DFT results

Crystal; Space group; Method; Result
monoclinic PdZn2Cl8; C2/m, No. 12; r2SCAN+rVV10; energy of formation -1.00 eV/atom
monoclinic RbSeO2F; P21/m, No. 11; DFT (r2SCAN); "mean Bader charge (Rb) 0.91 e; mean Bader charge (Se) 2.06 e; mean Bader charge (O) -1.13 e; mean Bader charge (F) -0.70 e"
triclinic Ca2B8O15; P-1, No. 2; r2SCAN shifted to the HSE06 gap; "onset of direct absorption at 1 per μm 3.38 eV; calculated onset above band gap 0.01 eV; onset of direct absorption at 10 per μm 4.01 eV; direct absorption at 589 nm 0.00 per μm; efficiency of an ideal solar cell 0.5 μm thick by direct absorption 1.7 %"
La3PdAu2Hg2In; Amm2; DFT (r2SCAN); "states at the Fermi level per eV per atom of its element (La 5d) 0.99; states at the Fermi level per eV per atom of its element (La 4f) 0.13; states at the Fermi level per eV per atom of its element (Pd 4d) 0.18; states at the Fermi level per eV per atom of its element (Au 5d) 0.052; states at the Fermi level per eV per atom of its element (Hg 5d) 0.017; states at the Fermi level per eV per atom of its element (In 5s) 0.054"
hexagonal AuPt2Mg3Sc3; P-62m, No. 189; DFT (r2SCAN); "shear modulus 13.3 GPa; Young's modulus 38.2 GPa; Poisson ratio 0.43; density 7.62 g/cm³; hydrostatic bulk modulus 97.2 GPa; universal anisotropy index 5.0"
YSc7; Immm; DFT (r2SCAN); resistivity times mean free path along worst axis 58.9 ×10⁻¹⁶ Ω m²
tetragonal InPd4Y2Ge3; P-4m2, No. 115; DFT (r2SCAN); "absorption of a small sphere in water (400 to 700 nm) 25 μm²/μm³; absorption of a small sphere in water (700 to 1350 nm) 6.3 μm²/μm³"
orthorhombic AlGaIrRu; Pmmm, No. 47; DFT (r2SCAN); resistivity times mean free path along worst axis 11.7 ×10⁻¹⁶ Ω m²
orthorhombic Zn3AuCo2; Cmmm, No. 65; DFT (r2SCAN); "colour CIELAB (L*) 78; colour CIELAB (a*) 0.00; colour CIELAB (b*) 0.00; colour CIELAB (C*) 1"
tetragonal AuRhZr; I4mm, No. 107; DFT (r2SCAN); energy of formation -0.72 eV/atom
C5H7Br3N2; P21/c; r2SCAN+rVV10; "nearest neighbours (H–N) 1.04 Å; nearest neighbours (C–H) 1.09 Å; nearest neighbours (C–N) 1.34 Å; nearest neighbours (C–C) 1.36 Å; nearest neighbours (C–Br) 1.86 Å; nearest neighbours (H–Br) 2.19 Å"
orthorhombic Sn5Ce3; Cmcm, No. 63; DFT (r2SCAN); "nearest neighbours (Sn–Sn) 3.06 Å; nearest neighbours (Ce–Sn) 3.16 Å"
triclinic C8H17N5O2; P-1, No. 2; r2SCAN + spin-orbit coupling; "valence spin splitting 0.00 meV; valence spin splitting coefficient α 0.00 eV Å; conduction spin splitting 0.00 meV; conduction spin splitting coefficient α 0.00 eV Å"
CoNiSn6; C2/m; DFT (r2SCAN); "shear modulus 40.6 GPa; Young's modulus 104 GPa; Poisson ratio 0.28; density 7.81 g/cm³; hydrostatic bulk modulus 79.2 GPa; universal anisotropy index 0.31"
orthorhombic CrK2RbO4; Fmm2, No. 42; r2SCAN+U; "electron density of states mass 5.2 m_e; effective density of conduction states at 300 K 3e+20 per cm³; distance to the next conduction band of its spin 0.87 eV; hole mass 15 m_e; hole density of states mass 13 m_e; effective density of valence states at 300 K 1.2e+21 per cm³"
rhombohedral In2CuS3Cl; R-3m, No. 166; DFT (r2SCAN); "mean Bader basin volume (Cu) 15.1 Å³; mean Bader basin volume (In) 15.1 Å³; mean Bader basin volume (S) 26.2 Å³; mean Bader basin volume (Cl) 27.9 Å³"